Simulation summary

## InAl3AsSb3 [Pm]
PET-MAD-S 1.6 (machine-learned potential) results
E_f: -0.29 eV/atom

## GaAlBAs₃ [P3m1]
SOGGA11 results
bulk modulus B: 87 GPa

## YRhTe [F-43m]
DFT (PBEsol) results
me*: 0.12 m_e

## LuSb2O4Cl [P4/mmm]
DFT (PBEsol) results
volume per atom: 15.0 A^3/atom